Compound; Space group; Functional; Result
BaAg2GeTe3S; P1, #1; HSE06 + SOC; "undoped Seebeck coefficient along the best-conducting direction at room temperature 62 μV K⁻¹; undoped Seebeck coefficient along the best-conducting direction at 600 K 35 μV K⁻¹; undoped Seebeck coefficient along the best-conducting direction at 900 K 18 μV K⁻¹; intrinsic Seebeck coefficient along the second most conductive axis at room temperature -120 μV K⁻¹; intrinsic Seebeck coefficient along the second most conductive axis at 600 K -62 μV K⁻¹; intrinsic Seebeck coefficient along the second most conductive axis at 900 K -50 μV K⁻¹"
Cd3ZnTe4; I-42m, #121; r2SCAN+rVV10; "avg. on-site spring constant k of Cd 78 N/m; avg. on-site spring constant k of Zn 81 N/m; avg. on-site spring constant k of Te 110 N/m"